Simulation summary

a 5-layer stack of H-MoTe2 in AbA CaC AbA BcB CaC stacking (stacking listed bottom to top, anions in uppercase) was studied in r²SCAN+rVV10, where its spacing between the facing atomic planes of layers 1 and 2 (from the bottom) equals 3.565 Å, its spacing between the facing atomic planes of layers 2 and 3 (from the bottom) equals 3.558 Å, its spacing between the facing atomic planes of layers 3 and 4 (from the bottom) equals 3.555 Å and its spacing between the facing atomic planes of layers 4 and 5 (from the bottom) equals 3.565 Å.

4-layer GaSe in the AbbA-BccB-AbbA-BaaB stacking order (stacking listed bottom to top, anions in uppercase) was studied in optB86b-vdW (remark: not checked against measurements; sensitive to the choice of valence shells), where its spacing between the facing atomic planes of layers 1 and 2 (from the bottom) equals 3.211 Å, its spacing between the facing atomic planes of layers 2 and 3 (from the bottom) equals 3.205 Å and its spacing between the facing atomic planes of layers 3 and 4 (from the bottom) equals 3.242 Å.

Within DFT-LDA, MoS2 multilayer (6 layers, AbA/BcB/AbA/BcB/CaC/BcB stacking, bottom to top) (stacking listed bottom to top, anions in uppercase) (remark: not checked against measurements) is found to have a spacing between the facing atomic planes of layers 1 and 2 (from the bottom) of 2.888 Å, a spacing between the facing atomic planes of layers 2 and 3 (from the bottom) of 2.899 Å, a spacing between the facing atomic planes of layers 3 and 4 (from the bottom) of 2.901 Å, a spacing between the facing atomic planes of layers 4 and 5 (from the bottom) of 2.897 Å and a spacing between the facing atomic planes of layers 5 and 6 (from the bottom) of 2.888 Å.

a 4-layer stack of WSi2N4 in AbBcBbA CaAbAaC AbBcBbA BcCaCcB stacking (sites lettered from the bottom, anions in capitals) was studied in rev-vdW-DF2 (remark: not checked against measurements), where its spacing between the facing atomic planes of layers 1 and 2 (from the bottom) equals 2.996 Å, its spacing between the facing atomic planes of layers 2 and 3 (from the bottom) equals 2.996 Å and its spacing between the facing atomic planes of layers 3 and 4 (from the bottom) equals 2.997 Å.

Within DFT-LDA, a WS2 6-layer with stacking sequence AbA/BcB/CaC/BcB/CaC/AbA (stacking listed bottom to top, anions in uppercase) (remark: not checked against measurements) is found to have a spacing between the facing atomic planes of layers 1 and 2 (from the bottom) of 2.934 Å, a spacing between the facing atomic planes of layers 2 and 3 (from the bottom) of 2.940 Å, a spacing between the facing atomic planes of layers 3 and 4 (from the bottom) of 2.944 Å, a spacing between the facing atomic planes of layers 4 and 5 (from the bottom) of 2.942 Å and a spacing between the facing atomic planes of layers 5 and 6 (from the bottom) of 2.934 Å.

MoSe2, 5 layers, stacking AbA BcB AbA BcB CaC (stacking listed bottom to top, anions in uppercase) was studied in DFT-LDA (remark: not checked against measurements), where its spacing between the facing atomic planes of layers 1 and 2 (from the bottom) equals 3.039 Å, its spacing between the facing atomic planes of layers 2 and 3 (from the bottom) equals 3.049 Å, its spacing between the facing atomic planes of layers 3 and 4 (from the bottom) equals 3.049 Å and its spacing between the facing atomic planes of layers 4 and 5 (from the bottom) equals 3.040 Å.

Within r²SCAN+rVV10, a 4-layer stack of MoSi2N4 in AbBcBbA BcCaCcB CaAbAaC BcCaCcB stacking (stacking listed bottom to top, anions in uppercase) is found to have a spacing between the facing atomic planes of layers 1 and 2 (from the bottom) of 2.991 Å, a spacing between the facing atomic planes of layers 2 and 3 (from the bottom) of 2.988 Å and a spacing between the facing atomic planes of layers 3 and 4 (from the bottom) of 2.991 Å.